Computed values

Crystal & Method & Remark & Result \\
\hline
interface of AlGaP (Al fraction 0.3125) with ZnS grown on ZnS(110) & HSE06 + spin-orbit coupling & this method failed a lab check: barrier for electrons & CBO (second layer relative to the first layer) 0.320 eV \\
interface of CdMgTe (Cd fraction 0.9375) with CdSeTe (Te fraction 0.8125) grown on CdTe(001) & HSE06 + spin-orbit coupling & - & CBO (second layer relative to the first layer) -0.241 eV; VBO (first layer relative to the second layer) 0.010 eV; calculated energy gap of the first layer 1.359 eV; calculated energy gap of the second layer 1.128 eV \\
interface of BiScO3 with Sr0.5Pb0.5Hf0.5Ti0.5O3 grown on Sr0.5Pb0.5Hf0.5Ti0.5O3(001) & a dielectric-dependent hybrid + spin-orbit coupling & this method failed a lab check: barrier for electrons & CBO (second layer relative to the first layer) -0.067 eV \\
interface of InAsP (P fraction 0.5) with InGaAs (In fraction 0.9375) grown on InP0.9375Sb0.0625(110) & HSE06 + spin-orbit coupling & - & CBO (second layer relative to the first layer) -0.199 eV; VBO (first layer relative to the second layer) -0.264 eV; calculated energy gap of the first layer 0.847 eV; calculated energy gap of the second layer 0.385 eV \\